Computed values

According to GGA-PBEsol, the (1 1 0) surface plane of Co3 Fe5 Ni1 Pd1 (space group P4mm, #99) (7.6 Å film) has a work function of 4.85 eV.
At the HSE level, the (1 1 0) surface plane of Cu1 Nb1 Ru2 Ta2 (space group P4mm, #99) (6.4 Å film) shows a work function of 4.44 eV.
According to TASK, the (1 0 0) surface plane of Nb1 Sb1 Si1 (space group P4/nmm, #129) (3.6 Å film) has a work function of 4.08 eV.
According to r²SCAN+D3(BJ)-ATM+SOC, the (1 0 0) surface plane of Al5 Sc2 Zr1 (space group I4/mmm, #139) (6.1 Å film) has a work function of 3.89 eV.
At the r²SCAN level, the (1 0 0) surface plane of Au1 Ba1 Ni1 P1 (space group P4/nmm, #129) (7.7 Å film) shows a work function of 3.38 eV.
According to HISS, a (110) film of Y4PtIn3 (about 10 Å thick (on the ordered crystal's own axes), with Lu for the outermost Y) (remark: doubtful: this k-mesh is coarse for a metal) has a work function of 3.74 eV.
At the LDA level, the (100) surface of RhAg2Zn5 (space group I4/mmm) (7.8 Å film) shows a work function of 4.33 eV.
At the LDA level, the (1 0 0) surface plane of Ba1 Si2 Zn2 (space group I4/mmm, #139) (8.9 Å film) shows a work function of 3.39 eV.
According to r²SCAN, a (001)-oriented film of In2 Ni2 Sr1 (about 10 Å thick (on the ordered crystal's own axes), with Al for the outermost In) has a work function of 4.12 eV.
At the HSE level, the (10-10) surface of LaY2In6 (space group P6/mmm) (22.1 Å film) shows a work function of 4.06 eV.
According to GGA-PBEsol, the (1 1 0) surface plane of Co4 Rh1 Ti5 (space group P4/mmm, #123) (8.3 Å film) has a work function of 4.18 eV.
According to LDA, the (11-20) surface plane of Co1 Ni3 Pd1 (space group R3m, #160) (5.1 Å film) has a work function of 4.72 eV.